Simulation summary

At the r²SCAN with semicore states level, a Zn atom (bonded to 4 O at 1.92 to 2.03 Å) (the highest in coupling of 3 such) in amorphous InZnO_x (In/Zn = 1/1) (defect-free, melt-quenched sample 7) (remark: such values missed their lab check; a learned potential made the glass) shows a ⁶⁷Zn quadrupolar coupling constant C_Q of 20.9 MHz.
According to B2GP-PLYP-D3(BJ)//ωB97X-D3(BJ), gaseous MnCp(CO)(SMe2) (name: carbonyl(cyclopentadienyl)(dimethyl sulfide)manganese) (remark: the singlet is spin-contaminated, so the true gap is probably about twice this; spin-contaminated) has a singlet energy relative to the triplet (without ZPE) of 0.06 eV.